Simulation summary

MgSc2SnN4 [I-42m] was studied in GGA-PBEsol (remark: without LO-TO splitting), where its highest-frequency Γ mode without LO–TO splitting equals 628 cm^-1.

LiCaCoH6 [F-43m] ((110)-plane biaxial strain: -2%) was studied in r²SCAN (remark: without LO-TO splitting), where its highest-frequency Γ mode without LO–TO splitting equals 1919 cm^-1.

Within GGA-PBEsol, LiAlS2 (lithium aluminum disulfide) [P3m1] (remark: without LO-TO splitting) is found to have a highest-frequency Γ mode without LO–TO splitting of 467 cm^-1.

Mg2SeTe [R-3m] was studied in GGA-PBEsol (remark: without LO-TO splitting), where its highest-frequency Γ mode without LO–TO splitting equals 302 cm^-1.

Within r²SCAN, Nb3Au [Pm-3n] (+3% biaxial strain in the (111) plane) (remark: without LO-TO splitting) is found to have a highest-frequency Γ mode without LO–TO splitting of 220 cm^-1.

Within HISS, WNbC2 [Pmm2] (on the lattice of WMoC2) (remark: without LO-TO splitting) is found to have a highest-frequency Γ mode without LO–TO splitting of 730 cm^-1.

Ti5Ir3 [P4/mmm] was studied in HSE (remark: without LO-TO splitting), where its highest-frequency Γ mode without LO–TO splitting equals 365 cm^-1.

Cu2ZrP2 [P-3m1] was studied in HSE12 (remark: without LO-TO splitting), where its highest-frequency Γ mode without LO–TO splitting equals 346 cm^-1.

BaCaNi [P21/m] (+2% strain along [100], no Poisson relaxation) was studied in SevenNet-0 (machine-learned potential) (remark: doubtful: it relaxed to a cell whose proportions differ from the given one's by over 8%; without LO-TO splitting), where its highest-frequency Γ mode without LO–TO splitting equals 174 cm^-1.

Within GFN1-xTB (tight binding), ordered Sn0.5Ge0.2Si0.3 [R3m] (remark: without LO-TO splitting) is found to have a highest-frequency Γ mode without LO–TO splitting of 361 cm^-1.

Within DFT-LDA, InSnS3 [P-31m] (remark: without LO-TO splitting) is found to have a highest-frequency Γ mode without LO–TO splitting of 339 cm^-1.

CaZnGe [P4/nmm] was studied in PET-OMAD-S (machine-learned potential) (remark: without LO-TO splitting), where its highest-frequency Γ mode without LO–TO splitting equals 214 cm^-1.

Within GGA-PBEsol, Ga4Si [I4/m] (remark: without LO-TO splitting) is found to have a highest-frequency Γ mode without LO–TO splitting of 166 cm^-1.

ordered Hf0.5Ti0.5Nb4 [Cmmm] was studied in PET-MAD-S 1.6 (machine-learned potential) (remark: without LO-TO splitting), where its highest-frequency Γ mode without LO–TO splitting equals 209 cm^-1.

Within GGA-PBEsol, K2FBr [R-3m] (remark: without LO-TO splitting) is found to have a highest-frequency Γ mode without LO–TO splitting of 174 cm^-1.

Within GGA-PBEsol, Ga2AlP2As [P-3m1] (at 3 GPa) (remark: without LO-TO splitting) is found to have a highest-frequency Γ mode without LO–TO splitting of 291 cm^-1.